DFT results

Task: estimate the r2SCAN+U result for KAgFeF6 (space group I-4) (remark: the magnetic order is undecided).
Answer: magnetization M 0.0 μB/atom